At the r²SCAN level, MgHg3Se4 (space group Fmm2) shows a V/N of 28.7 Å3/atom.

According to SevenNet-l3i5 (machine-learned potential), KZnN3O6 (space group R3, rhombohedral) (on the lattice of KCdN3O6) (remark: doubtful: a control may not isolate what it is meant to, or may not be quite as described) has an elastic tensor component C44 of 2.85 GPa.

At the GGA-PBEsol level, UFeGa (space group P-62m) (+2.4% uniaxial strain along [0001], other dimensions held) shows a calculated band gap of 0.00 eV.

At the PET-OMAD-S (machine-learned potential) level, Mg2Cd3S4Se (space group Imm2, orthorhombic) shows a V/N of 24.5 Å3/atom.

According to r2SCAN+SOC, Li2AuTaSe2S2 (space group Fmm2, orthorhombic) has a CBM effective mass of 0.37 mₑ.

At the GGA-PBEsol level, the Sc-Ni-Zn compound ScNi6Zn (space group P-6m2, hexagonal) shows a magnetic moment per atom of 0.18 μ_B/atom.

At the r²SCAN level, the Re-Ru compound Re3Ru (space group Imm2, orthorhombic) shows a cell length a of 2.739 Å, a b of 8.795 Å, a c lattice constant of 4.782 Å, a theoretical density of 19.02 g/cc, a mean nearest-neighbour (NN) spacing of 2.689 Å and a minimum first-shell distance around Re of 2.686 Å.

At the HSE level, hafnium niobium palladium silicide (HfNb2Pd15Si3) (space group Cmmm, orthorhombic) (+1.6% uniaxial strain along [010]) shows a calculated band gap of 0.00 eV.